Computed values

Within r²SCAN, NaFeP2O7 (P21) is found to have a max. atomic spin moment ms of 4.230 μ_B.

Within r²SCAN, Si5Ge3Sn2 (R3m) is found to have a cell volume per atom of 24 Å3/atom.